- Ge diffusion along the Σ5 (310)[001] symmetric tilt grain boundary in fcc Au: DFT-r2SCAN (remark: this method missed its lab check; may depend on the cell's width) segregation energy referenced to the solute's lowest-energy site in bulk Au (negative values favor segregation) -0.64 eV